Computed values

1. Rb₂CdZnH₂Te₂ in #26: r2SCAN+rVV10 rigidity modulus 15 GPa, Young's modulus of elasticity 37 GPa
2. AgAl₁₂ in #148: r2SCAN rigidity modulus 40 GPa, Young's modulus of elasticity 104 GPa
3. Hf₇N in #194: PBEsol rigidity modulus 63 GPa, Young's modulus of elasticity 162 GPa
4. La2(CN2)3 in C2/m: r2SCAN rigidity modulus 30 GPa, Young's modulus of elasticity 80 GPa
5. Co₈(HPO₂Cl)(H₂PO₂)₇Cl₈·8H₂O in #1: r2SCAN+U+rVV10 rigidity modulus 10 GPa, Young's modulus of elasticity 27 GPa
6. Mo₁₂FeSi₃ in #47: r2SCAN rigidity modulus 133 GPa, Young's modulus of elasticity 341 GPa
7. CuInHfS₄ in #74: r2SCAN+rVV10 rigidity modulus 35 GPa, Young's modulus of elasticity 92 GPa
8. LaSmO₂I₂ in #51: r2SCAN rigidity modulus 17 GPa, Young's modulus of elasticity 42 GPa
9. Sr₃Th₆Sn₂Bi₃Sb₄ in #157: r2SCAN+rVV10 rigidity modulus 33 GPa, Young's modulus of elasticity 83 GPa
10. Pd₅S in #87: r2SCAN rigidity modulus 20 GPa, Young's modulus of elasticity 58 GPa
11. Y5AgSe8 in C2/m: r2SCAN rigidity modulus 29 GPa, Young's modulus of elasticity 73 GPa
12. CeTb₃Se₆ in #146: r2SCAN rigidity modulus 21 GPa, Young's modulus of elasticity 57 GPa